Calculated properties

formula & method & E − E_start [eV] \\
\hline
Si: the Si(001) surface with 3 Cl, 1 P and 1 Si added, structure ba2dfd & PBEsol & -2.02 \\